Simulation summary

| Crystal | Symmetry | System | Functional | Remark | Result |
|---|---|---|---|---|---|
| titanium | No. 194 | substrate-free layer, 0.76 nm thick, parallel to the (10-10) plane, 6 atomic planes, both surfaces ending in Ti 0.85 Å above the adjacent plane as cut | PBEsol on rescaled r²SCAN geometries | a lower magnetic state may have been missed; the relaxation wasn't fully converged; functionals differ widely on its moments | maximum magnetic moment per atomic site 0.13 μ_B; lowest signed atom-resolved magnetic moment (positive along the largest moment) 0.01 μ_B; net total of the atom-resolved magnetic moments (6-atom cell) 0.38 μ_B |
| niobium | No. 229 | brittle cleavage parallel to the (211) crystallographic plane, cleaved between atomic layers spaced 1.35 Å apart | r²SCAN | r2SCAN probably overstates the clean faces' magnetism | maximum atomic moment m_max at a rigid cleavage opening of 2.6 Å 0.43 μ_B; maximum atomic moment m_max at a rigid cleavage opening of 3.6 Å 0.51 μ_B; maximum atomic moment m_max in the large-separation limit of rigid cleavage 0.52 μ_B |
| Ni2Al3 | P-3m1 | free-standing 0.47 nm diameter [10-10] nanowire, 9 atoms per repeat, as Al5Ni4 | r²SCAN | partly reconstructed from the ideal cut; magnetic here, unlike the bulk, perhaps spuriously; functionals differ widely on its moments; its moments gain little, and may vanish with more k-points | maximum magnetic moment per atomic site 0.15 μ_B; lowest signed atom-resolved magnetic moment (positive along the largest moment) 0.00 μ_B; net total of the atom-resolved magnetic moments (9-atom cell) 0.50 μ_B |
| iridium | No. 225 | brittle cleavage parallel to the (110) crystallographic plane, cleaved between atomic layers spaced 1.36 Å apart | r²SCAN | r2SCAN probably overstates the clean faces' magnetism | maximum atomic moment m_max at a rigid cleavage opening of 3.6 Å 0.57 μ_B; maximum atomic moment m_max in the large-separation limit of rigid cleavage 0.61 μ_B |
| hafnium nitride | No. 225 | free-standing [111] nanowire (d = 0.61 nm), 20 atoms per unit cell, composition Hf10N10 | RPBE on rescaled r²SCAN geometries | partly reconstructed from the ideal cut; another spin state competes | maximum magnetic moment per atomic site 0.17 μ_B; lowest signed atom-resolved magnetic moment (positive along the largest moment) -0.05 μ_B; net total of the atom-resolved magnetic moments (20-atom cell) 0.81 μ_B |
| titanium trialuminide | No. 139 | free-standing [001] nanowire (d = 0.75 nm), D022, Al18Ti6 per repeat unit, i.e. 24 atoms | r²SCAN | partly reconstructed from the ideal cut; magnetic here, unlike the bulk, perhaps spuriously | maximum magnetic moment per atomic site 1.59 μ_B; lowest signed atom-resolved magnetic moment (positive along the largest moment) -1.48 μ_B; net total of the atom-resolved magnetic moments (24-atom cell) 2.89 μ_B |
| tungsten disilicide | No. 139 | free-standing [100] nanowire (d = 2.04 nm), 78 atoms per unit cell, composition W26Si52 | RPBE on rescaled r²SCAN geometries | functionals differ widely on its moments; its moments gain little, and may vanish with more k-points | maximum magnetic moment per atomic site 0.00 μ_B |
| cobalt | No. 194 | substrate-free layer, 1.19 nm thick, parallel to the (0001) plane, 6-atomic-layer slab, ordered H adsorption on the top side at a coverage of 9.6 × 10¹⁴ atoms/cm² | RPBE on rescaled PBEsol geometries | - | maximum magnetic moment per atomic site 1.76 μ_B; lowest signed atom-resolved magnetic moment (positive along the largest moment) -0.02 μ_B; net total of the atom-resolved magnetic moments (13-atom cell) 20.16 μ_B |
| nickel | No. 225 | substrate-free layer, 2.94 nm thick, parallel to the (100) plane, 17-layer slab | r²SCAN on rescaled PBEsol geometries | - | maximum magnetic moment per atomic site 0.81 μ_B; lowest signed atom-resolved magnetic moment (positive along the largest moment) 0.74 μ_B; net total of the atom-resolved magnetic moments (17-atom cell) 12.76 μ_B |
| Al2Sc | No. 227 | free-standing [110] nanowire (d = 0.8 nm), 15 atoms per unit cell, composition Al10Sc5 | r²SCAN | magnetic here, unlike the bulk, perhaps spuriously | maximum magnetic moment per atomic site 0.49 μ_B; lowest signed atom-resolved magnetic moment (positive along the largest moment) -0.01 μ_B; net total of the atom-resolved magnetic moments (15-atom cell) 1.68 μ_B |
| vanadium disilicide | No. 180 | brittle cleavage parallel to the (10-11) crystallographic plane, C40 structure, corrugated cleavage plane with the two sides interlocking by 0.03 Å, Si-terminated on both sides | r²SCAN | r2SCAN probably overstates the clean faces' magnetism; this cut was chosen for its relaxed work, and a flat one may break fewer bonds | maximum atomic moment m_max at a rigid cleavage opening of 0.45 Å 0.32 μ_B; maximum atomic moment m_max at a rigid cleavage opening of 0.6 Å 0.36 μ_B; maximum atomic moment m_max at a rigid cleavage opening of 0.8 Å 0.44 μ_B; maximum atomic moment m_max at a rigid cleavage opening of 1.05 Å 0.56 μ_B; maximum atomic moment m_max at a rigid cleavage opening of 1.4 Å 0.68 μ_B; maximum atomic moment m_max at a rigid cleavage opening of 1.9 Å 0.66 μ_B |
| titanium carbide | No. 225 | brittle cleavage parallel to the (211) crystallographic plane, cut through a single atomic layer, its atoms shared between the two halves, giving one C-terminated and one Ti-terminated face | r²SCAN | r2SCAN probably overstates the clean faces' magnetism; this cut was chosen for its relaxed work, and a flat one may break fewer bonds | maximum atomic moment m_max at a rigid cleavage opening of 1.4 Å 0.27 μ_B; maximum atomic moment m_max at a rigid cleavage opening of 1.9 Å 0.50 μ_B; maximum atomic moment m_max at a rigid cleavage opening of 2.6 Å 0.74 μ_B; maximum atomic moment m_max at a rigid cleavage opening of 3.6 Å 0.76 μ_B; maximum atomic moment m_max in the large-separation limit of rigid cleavage 0.76 μ_B |
| ruthenium | No. 194 | substrate-free layer, 0.68 nm thick, parallel to the (11-20) plane, 5-atomic-layer slab, ordered Cl adsorption on the top side at a coverage of 5 × 10¹⁴ atoms/cm² | RPBE on rescaled r²SCAN geometries | functionals differ widely on its moments | maximum magnetic moment per atomic site 0.49 μ_B; lowest signed atom-resolved magnetic moment (positive along the largest moment) -0.37 μ_B; net total of the atom-resolved magnetic moments (11-atom cell) 0.28 μ_B |
| Cu | Fm-3m | free-standing 3.1 nm thick (111) film, 15 atomic layers, with 9 O atoms/nm² adsorbed in an ordered layer on the top face | r²SCAN | magnetic here, unlike the bulk, perhaps spuriously; functionals differ widely on its moments | maximum magnetic moment per atomic site 0.30 μ_B; lowest signed atom-resolved magnetic moment (positive along the largest moment) 0.00 μ_B; net total of the atom-resolved magnetic moments (31-atom cell) 0.54 μ_B |
| Rh | Fm-3m | cleavage through a sheet of S on Rh sites in the (111) plane, 4.0 S per nm² or 1 per 4 primitive cells of the plane, neutral cell, cut between atomic planes 2.19 Å apart | r²SCAN | r2SCAN probably overstates the clean faces' magnetism | maximum atomic moment m_max at a rigid cleavage opening of 2.2 Å 0.45 μ_B; maximum atomic moment m_max in the large-separation limit of rigid cleavage 0.46 μ_B |
| Al3Hf | No. 139 | free-standing [001] nanowire (d = 0.44 nm), D022, Al6Hf2 per repeat unit, i.e. 8 atoms | RPBE on rescaled r²SCAN geometries | partly reconstructed from the ideal cut | maximum magnetic moment per atomic site 0.14 μ_B; lowest signed atom-resolved magnetic moment (positive along the largest moment) 0.00 μ_B; net total of the atom-resolved magnetic moments (8-atom cell) 0.38 μ_B |
| CoSi | P213 | free-standing 0.62 nm thick (110) film, 12 atomic layers, both faces Si-terminated and cut 0.58 Å above the next Co/Si layer, with 3.7 F atoms/nm² adsorbed in an ordered layer on the top face | PBEsol on rescaled r²SCAN geometries | functionals differ widely on its moments | maximum magnetic moment per atomic site 0.37 μ_B; lowest signed atom-resolved magnetic moment (positive along the largest moment) -0.02 μ_B; net total of the atom-resolved magnetic moments (17-atom cell) 0.73 μ_B |
| trimolybdenum silicide | No. 223 | free-standing [110] nanowire (d = 0.43 nm), 7 atoms per unit cell, composition Mo5Si2 | PBEsol on rescaled r²SCAN geometries | functionals differ widely on its moments | maximum magnetic moment per atomic site 0.00 μ_B |
| OsAl | No. 221 | free-standing [111] nanowire (d = 0.57 nm), 10 atoms per unit cell, composition Al5Os5 | r²SCAN | partly reconstructed from the ideal cut; magnetic here, unlike the bulk, perhaps spuriously; functionals differ widely on its moments | maximum magnetic moment per atomic site 0.45 μ_B; lowest signed atom-resolved magnetic moment (positive along the largest moment) -0.22 μ_B; net total of the atom-resolved magnetic moments (10-atom cell) 0.85 μ_B |
| magnesium aluminate | No. 227 | brittle cleavage parallel to the (111) crystallographic plane, spinel, separation between atomic planes spaced 0.58 Å, one face terminated by Mg, the other by Al | r²SCAN | may depend on the slab's thickness | maximum atomic moment m_max in the large-separation limit of rigid cleavage 0.38 μ_B |
| niobium arsenide | No. 109 | substrate-free layer, 1.13 nm thick, parallel to the (112) plane, asymmetric slab of 10 atomic layers, ordered N adlayer (3.2 atoms/nm²) on the Nb-terminated top surface | PBEsol on rescaled r²SCAN geometries | functionals differ widely on its moments | maximum magnetic moment per atomic site 0.00 μ_B |